Ru(acac)2(CO)2* → Ru(acac)(CO)2* + acac* on Ru(0001) with 13.2 Al nm⁻² preadsorbed, 1.59 nm² cell, acac: acetylacetonate by rev-vdW-DF2 (remark: this method missed its lab check on clean surfaces' barriers; the surface itself rearranges; the search may have missed a lower arrangement of the layer; it binds differently on the clean surface; the clean surface's value is doubtful) → energy of the transition state less that on the clean surface, both relative to the gas -0.34 eV